At the RPBE on r²SCAN+rVV10 geometries level, one Pd atom on free-standing nanoporous graphene with a H-terminated one-ring pore (6 C atoms removed, 6 rim atoms each bonded to one H) (remark: the same calculation in r2SCAN+rVV10 missed its lab check) shows a −ΔE_ads at the most stable site, relative to the free atom of 0.94 eV, a penetration transition-state energy vs. free atom of 0.02 eV, an energy of the lowest-energy site referenced to the adatom on the pristine sheet of -0.29 eV and a relative energy of the pass-through transition state (zero: adatom on pristine sheet) of 0.67 eV.
According to r²SCAN+rVV10, isolated Mo atom on substrate-free 1T-TiS₂ single layer with a cross-layer S vacancy pair on nearest-neighbour top and bottom sites (remark: this method missed its lab check; the empty opening is metastable; a lower state that displaces an atom of the sheet isn't counted) has a −ΔE_ads at the most stable site, relative to the free atom of 4.02 eV, an E_f at the lowest-energy site (μ_Mo = bulk Mo) of 1.97 eV and an energy of the lowest-energy site referenced to the adatom on the pristine sheet of 0.01 eV.
At the PBEsol on rescaled r²SCAN geometries level, the substitutional-interstitial Si-N pair (Si on the Cu site) in copper (Fm-3m) (supercell of 108 sites, pair distance 4.04 Å, 1 shared host neighbour, N with 6 neighbouring Cu) (remark: not checked against measurements; may not be converged with the k-mesh) shows a binding energy Eb (positive values indicate an attractive interaction) of 0.003 eV.
At the PBEsol on rescaled r²SCAN geometries level, the substitutional-interstitial Mo-H pair (Mo on the Al site) in aluminum (Fm-3m) (supercell of 108 sites, pair distance 4.35 Å, 1 shared host neighbour, H with 4 neighbouring Al) (remark: not checked against measurements; takes r2SCAN's k-mesh correction, which is too large for this functional; may not be converged with the k-mesh) shows a binding energy Eb (positive values indicate an attractive interaction) of -0.031 eV.
According to RPBE on r²SCAN+rVV10 geometries, Zr adatom on freestanding h-BN monolayer with one B vacancy and 3 O substituents on its rim (remark: the same calculation in r2SCAN+rVV10 missed its lab check) has a −ΔE_ads at the most stable site, relative to the free atom of 1.61 eV and an energy of the lowest-energy site referenced to the adatom on the pristine sheet of -1.15 eV.
According to rev-vdW-DF2 on r²SCAN+rVV10 geometries, single Na atom on suspended monolayer h-BN with a B monovacancy, 6% biaxial tension applied (remark: the same calculation in r2SCAN+rVV10 missed its lab check) has a −ΔE_ads at the most stable site, relative to the free atom of 4.11 eV, a penetration transition-state energy vs. free atom of -2.54 eV, an energy of the lowest-energy site referenced to the adatom on the pristine sheet of -3.95 eV and a relative energy of the pass-through transition state (zero: adatom on pristine sheet) of -2.38 eV.
At the r²SCAN+rVV10 on rev-vdW-DF2 geometries level, lone Mo atom on a substrate-free pristine 1H-TaS₂ single layer (remark: this method missed its lab check; noisy, as this method makes the sheet falsely magnetic) shows a −ΔE_ads at the most stable site, relative to the free atom of 3.91 eV and a penetration transition-state energy vs. free atom of -1.40 eV.
At the r²SCAN+rVV10 level, isolated Mg atom on substrate-free 1H-MoSe₂ single layer with a through-thickness Se divacancy, one Se atom missing from each face at the same lateral site (remark: this method missed its lab check) shows a −ΔE_ads at the most stable site, relative to the free atom of 1.46 eV, a penetration transition-state energy vs. free atom of 0.76 eV, an E_f at the lowest-energy site (μ_Mg = bulk Mg) of 0.35 eV, a ΔETS for passing through the sheet (ref. bulk Mg) of 2.58 eV, an energy of the lowest-energy site referenced to the adatom on the pristine sheet of -1.03 eV and a relative energy of the pass-through transition state (zero: adatom on pristine sheet) of 1.19 eV.
According to HSE06+rVV10 on r²SCAN+rVV10 geometries, one Cs atom on free-standing monolayer 1H-MoS2 with one Mo vacancy (remark: the same calculation in r2SCAN+rVV10 missed its lab check) has a −ΔE_ads at the most stable site, relative to the free atom of 3.91 eV, a penetration transition-state energy vs. free atom of 1.11 eV, an energy of the lowest-energy site referenced to the adatom on the pristine sheet of -1.73 eV and a relative energy of the pass-through transition state (zero: adatom on pristine sheet) of 3.29 eV.
At the rev-vdW-DF2 on r²SCAN+rVV10 geometries level, single Ag adatom on a free-standing pristine InSe monolayer (remark: the same calculation in r2SCAN+rVV10 missed its lab check; may not be converged) shows a −ΔE_ads at the most stable site, relative to the free atom of 0.86 eV and a penetration transition-state energy vs. free atom of -0.03 eV.
At the HSE06+rVV10 on r²SCAN+rVV10 geometries level, one Ir atom adsorbed on 4% biaxially tensile-strained free-standing pristine monolayer 1H-WSe₂ (remark: the same calculation in r2SCAN+rVV10 missed its lab check) shows a −ΔE_ads at the most stable site, relative to the free atom of 5.03 eV and a penetration transition-state energy vs. free atom of -2.76 eV.
At the rev-vdW-DF2 on r²SCAN+rVV10 geometries level, isolated In atom on substrate-free 1H-MoS₂ single layer with a through-thickness S divacancy, one S atom missing from each face at the same lateral site (remark: the same calculation in r2SCAN+rVV10 missed its lab check) shows a −ΔE_ads at the most stable site, relative to the free atom of 2.40 eV, a penetration transition-state energy vs. free atom of 2.07 eV, an energy of the lowest-energy site referenced to the adatom on the pristine sheet of -1.13 eV and a relative energy of the pass-through transition state (zero: adatom on pristine sheet) of 3.34 eV.
According to r²SCAN+rVV10, one Ni atom on free-standing graphene with a divacancy whose 4 rim atoms are alternately substituted by N and O (remark: this method missed its lab check) has a −ΔE_ads at the most stable site, relative to the free atom of 4.38 eV, an E_f at the lowest-energy site (μ_Ni = bulk Ni) of 0.47 eV and an energy of the lowest-energy site referenced to the adatom on the pristine sheet of -3.19 eV.
According to HSE06+rVV10 on r²SCAN+rVV10 geometries, one Cs atom on a free-standing pristine PtSe₂ monolayer with the octahedral 1T structure (remark: the same calculation in r2SCAN+rVV10 missed its lab check) has a −ΔE_ads at the most stable site, relative to the free atom of 2.14 eV.
At the PBEsol on rescaled r²SCAN geometries level, the C-O pair, with C interstitial and O substituting off-center for Ir, in iridium (Fm-3m) (supercell: 108 sites, separation: 2.68 Å, shared host neighbors: none, Ir neighbors: 5 for C, 3 for O) (remark: not checked against measurements; may include binding to the vacancy beside O; the interaction reaches far, so further shells and periodic images may matter) shows a binding energy Eb (positive values indicate an attractive interaction) of 1.076 eV.
At the rev-vdW-DF2 on r²SCAN+rVV10 geometries level, one K atom on a free-standing trigonal-prismatic (1H) WSe₂ monolayer missing one Se atom from its upper face (remark: the same calculation in r2SCAN+rVV10 missed its lab check) shows a −ΔE_ads at the most stable site, relative to the free atom of 2.07 eV, a penetration transition-state energy vs. free atom of 6.21 eV, an energy of the lowest-energy site referenced to the adatom on the pristine sheet of -1.18 eV and a relative energy of the pass-through transition state (zero: adatom on pristine sheet) of 7.10 eV.
According to HSE06+rVV10 on r²SCAN+rVV10 geometries, one Mo atom on free-standing monolayer 1H-WS2 with one S vacancy in the upper face (remark: the same calculation in r2SCAN+rVV10 missed its lab check) has a −ΔE_ads at the most stable site, relative to the free atom of 3.72 eV, a penetration transition-state energy vs. free atom of 1.23 eV, an energy of the lowest-energy site referenced to the adatom on the pristine sheet of -2.93 eV and a relative energy of the pass-through transition state (zero: adatom on pristine sheet) of 2.02 eV.
According to RPBE-D3(0) on r²SCAN+rVV10 geometries, one H atom on defective freestanding ML 1H-WS₂ (single S vacancy in the top plane) (remark: barely checked against measurements) has an energy required to remove the atom from its most stable site to the free-atom state of 2.37 eV and an energy relative to ½ H2 (at its deepest site) of -0.090 eV.
At the rev-vdW-DF2 on r²SCAN+rVV10 geometries level, lone Ir atom on a substrate-free pristine 1H-MoSe₂ single layer (remark: the same calculation in r2SCAN+rVV10 missed its lab check) shows a −ΔE_ads at the most stable site, relative to the free atom of 3.20 eV and a penetration transition-state energy vs. free atom of -2.05 eV.
According to RPBE on r²SCAN+rVV10 geometries, single Co adatom on a free-standing pristine GaSe monolayer (remark: the same calculation in r2SCAN+rVV10 missed its lab check) has a −ΔE_ads at the most stable site, relative to the free atom of 3.03 eV and a penetration transition-state energy vs. free atom of -1.61 eV.
According to rev-vdW-DF2 on r²SCAN+rVV10 geometries, Na single atom on free-standing 1L 1H-MoS₂ with an opposite-face S divacancy at minimum separation, at 2% biaxial tensile strain (remark: the same calculation in r2SCAN+rVV10 missed its lab check) has a −ΔE_ads at the most stable site, relative to the free atom of 2.24 eV, a penetration transition-state energy vs. free atom of 2.78 eV, an energy of the lowest-energy site referenced to the adatom on the pristine sheet of -0.75 eV and a relative energy of the pass-through transition state (zero: adatom on pristine sheet) of 4.28 eV.
According to RPBE on r²SCAN+rVV10 geometries, isolated Sr atom on substrate-free 1H-MoS₂ single layer with a through-thickness S divacancy, one S atom missing from each face at the same lateral site (remark: the same calculation in r2SCAN+rVV10 missed its lab check) has a −ΔE_ads at the most stable site, relative to the free atom of 2.89 eV, a penetration transition-state energy vs. free atom of 4.47 eV, an energy of the lowest-energy site referenced to the adatom on the pristine sheet of -2.35 eV and a relative energy of the pass-through transition state (zero: adatom on pristine sheet) of 5.02 eV.
According to HSE06+rVV10 on r²SCAN+rVV10 geometries, one Fe atom on a free-standing trigonal-prismatic (1H) WS₂ monolayer with two adjacent S top-bottom pairs missing (remark: the same calculation in r2SCAN+rVV10 missed its lab check) has a −ΔE_ads at the most stable site, relative to the free atom of 3.60 eV, a penetration transition-state energy vs. free atom of -0.69 eV, an energy of the lowest-energy site referenced to the adatom on the pristine sheet of -2.97 eV and a relative energy of the pass-through transition state (zero: adatom on pristine sheet) of -0.06 eV.
At the RPBE on r²SCAN+rVV10 geometries level, one Ag atom on free-standing monolayer 1H-WS2 with two neighbouring S vacancies in the upper face (remark: the same calculation in r2SCAN+rVV10 missed its lab check) shows a −ΔE_ads at the most stable site, relative to the free atom of 1.31 eV, a penetration transition-state energy vs. free atom of 5.04 eV, an energy of the lowest-energy site referenced to the adatom on the pristine sheet of -1.28 eV and a relative energy of the pass-through transition state (zero: adatom on pristine sheet) of 5.07 eV.
At the RPBE on r²SCAN+rVV10 geometries level, single Sb atom on free-standing ML h-BN with an N-rich 5-7 tilt grain boundary (N-N bonds, misorientation 21.8°) (remark: the same calculation in r2SCAN+rVV10 missed its lab check) shows a −ΔE_ads at the most stable site, relative to the free atom of 0.77 eV, a penetration transition-state energy vs. free atom of 2.94 eV, an energy of the lowest-energy site referenced to the adatom on the pristine sheet of -0.89 eV and a relative energy of the pass-through transition state (zero: adatom on pristine sheet) of 2.83 eV.
At the PBEsol on rescaled r²SCAN geometries level, a pair of nitrogen interstitials in copper dialuminide (I4/mcm) (θ structure, 96-site supercell, solute spacing 4.94 Å, coordination shells sharing no host atom, 4 Al around each N) (remark: not checked against measurements; may not be converged with the k-mesh) shows a binding energy Eb (positive values indicate an attractive interaction) of -0.011 eV.
At the rev-vdW-DF2 on r²SCAN+rVV10 geometries level, Fe adatom on freestanding N-doped divacancy graphene with 4 N atoms substituted at the vacancy edge (remark: the same calculation in r2SCAN+rVV10 missed its lab check) shows a −ΔE_ads at the most stable site, relative to the free atom of 7.38 eV and an energy of the lowest-energy site referenced to the adatom on the pristine sheet of -6.83 eV.
At the HSE06+rVV10 on r²SCAN+rVV10 geometries level, one Sn atom on a free-standing trigonal-prismatic (1H) MoS₂ monolayer missing one S atom from its upper face (remark: the same calculation in r2SCAN+rVV10 missed its lab check) shows a −ΔE_ads at the most stable site, relative to the free atom of 3.82 eV, a penetration transition-state energy vs. free atom of 3.10 eV, an energy of the lowest-energy site referenced to the adatom on the pristine sheet of -2.67 eV and a relative energy of the pass-through transition state (zero: adatom on pristine sheet) of 4.25 eV.
According to rev-vdW-DF2 on r²SCAN+rVV10 geometries, Fe adatom on free-standing O-doped 1H-MoS₂ monolayer (one upper-face S replaced by O) (remark: the same calculation in r2SCAN+rVV10 missed its lab check) has a −ΔE_ads at the most stable site, relative to the free atom of 2.32 eV, a penetration transition-state energy vs. free atom of 0.43 eV, an energy of the lowest-energy site referenced to the adatom on the pristine sheet of -0.03 eV and a relative energy of the pass-through transition state (zero: adatom on pristine sheet) of 2.71 eV.
At the rev-vdW-DF2 on r²SCAN+rVV10 geometries level, one V atom on free-standing pristine monolayer 1T-TiS2 (remark: the same calculation in r2SCAN+rVV10 missed its lab check) shows a −ΔE_ads at the most stable site, relative to the free atom of 4.99 eV and a penetration transition-state energy vs. free atom of -3.67 eV.
According to HSE06+rVV10 on r²SCAN+rVV10 geometries, Ga adatom on freestanding h-BN monolayer with one B vacancy and 3 O substituents on its rim (remark: the same calculation in r2SCAN+rVV10 missed its lab check) has a −ΔE_ads at the most stable site, relative to the free atom of 0.42 eV, a penetration transition-state energy vs. free atom of 2.90 eV, an energy of the lowest-energy site referenced to the adatom on the pristine sheet of -0.11 eV and a relative energy of the pass-through transition state (zero: adatom on pristine sheet) of 3.21 eV.
According to HSE06+rVV10 on r²SCAN+rVV10 geometries, one Al atom on unsupported monolayer h-BN with one missing N atom (remark: the same calculation in r2SCAN+rVV10 missed its lab check) has a −ΔE_ads at the most stable site, relative to the free atom of 2.39 eV, a penetration transition-state energy vs. free atom of 0.25 eV, an energy of the lowest-energy site referenced to the adatom on the pristine sheet of -2.06 eV and a relative energy of the pass-through transition state (zero: adatom on pristine sheet) of 0.57 eV.